## WMoCo6 in P4/mmm
PET-OMat-S (machine-learned potential) results
cell volume per atom: 11.5 Å³ per atom

## TiSSe in P3m1, same cell size and shape as HfSSe
DFT (LDA) results
theoretical band gap: 0.20 eV

## ScInGa2O6 in R3, -0.75% biaxial strain in the (0001) plane
DFT-PBEsol results
out-of-plane strain normal to (0001): 0.668 %

## ordered W₀.₇₅Mo₀.₂₅Se₂ in P6̄m2
PBE+D3(BJ) results
harmonic mean of the directional hole effective masses: 0.886 m_0

## plumbous oxide, atomically thin sheet
DFT-PBEsol results
CBM depth below vacuum: 2.05 eV

## BaSr2Hf3O9 in Cmmm
DFT-PBEsol results
theoretical band gap: 3.56 eV

## MoReS2Te2 in Imm2, +2.4% biaxial strain in the (001) plane, other dimensions held
DFT-r2SCAN results
mean distance to the closest neighbouring atom: 2.507 angstrom
distance from rhenium to the closest atom in its first coordination shell: 2.345 angstrom
longest center-to-vertex distance in the Re coordination polyhedron: 2.354 angstrom

## PbSc₂TiO₆ in R32
DFT-PBE results
harmonic mean of the directional hole effective masses: 5.480 m_0

## ordered W₀.₅Mo₀.₅STe in P6̄m2, (101̄0)-plane biaxial strain: +1%, cell clamped out of plane
rev-vdW-DF2 results
strain energy: 1.126 meV atom⁻¹
average in-plane stress (tensile positive): 1.076 GPa

## alpha-cristobalite SiO2 in P41212, +3.38% shear strain between [110] and [001]
BKS (force field) results
strain energy: 3.366 meV atom⁻¹
stress in shear: 2.422 GPa

## stannous sulfide in P4/nmm
DFT (LDA) results
lowest zone-center optical phonon frequency (negative if imaginary): 63.47 1/cm

## YSc3InN5 in Cmmm
PET-OMat-S (machine-learned potential) results
arithmetic mean of the Voigt and Reuss shear moduli: 120.6 GPa
Young's modulus (Voigt–Reuss–Hill average): 294.1 GPa
max. Γ phonon freq. (computed cell): 616.9 1/cm
ΔE vs. I4mm order: 6.869 meV atom⁻¹
Poisson's ratio (Hill): 0.219
polycrystalline longitudinal elastic wave velocity v_l: 7.877 km/s